DFT results

| Compound | Symmetry | Case | Theory | Result |
|---|---|---|---|---|
| CuNiMg4 | P6222, no. 180 | - | GGA-PBE | lattice parameter along the a axis 5.218 angstrom; length of lattice vector c 13.45 angstrom |
| ordered Sn0.5Ge0.5S0.25Se1.75 | Cm, no. 8 | +2% uniaxial strain along [001] | PBE+D3(BJ) | lattice parameter along the a axis 24.41 angstrom; cell parameter along the b axis 3.685 angstrom; length of lattice vector c 6.543 angstrom; density 5.648 g/cc; average nearest-neighbor distance ⟨d_NN⟩ 2.597 angstrom; minimum first-shell distance around Sn 2.618 angstrom |
| GaSc2YN4 | C2/m, no. 12 | - | GGA-PBEsol | lattice parameter along the a axis 10.22 angstrom; cell parameter along the b axis 4.542 angstrom; length of lattice vector c 9.000 angstrom; density 5.396 g/cc; average nearest-neighbor distance ⟨d_NN⟩ 2.184 angstrom; β (conventional cell) 116.2 deg |
| CaPCl | I4mm, no. 107 | - | GGA-PBEsol | lattice parameter along the a axis 4.068 angstrom; length of lattice vector c 9.994 angstrom; density 2.139 g/cc; average nearest-neighbor distance ⟨d_NN⟩ 2.414 angstrom |